First-principles data

| Formula | Space group | observed | Theory | Result |
|---|---|---|---|---|
| A15 Nb3Sn | - | band gap 0 eV (A15, a metal, no gap) | DFT-r2SCAN | computed VBM–CBM gap 0.0 eV |
| MgNi2O4 | I41/amd | - | r2SCAN+U | bulk modulus B 168 GPa |
| NaBiTc2O6 | #31 | - | DFT-HSE06 | computed VBM–CBM gap 2.5 eV |
| LaTi3O6 | #12 | - | r2SCAN+U | computed VBM–CBM gap 1.1 eV |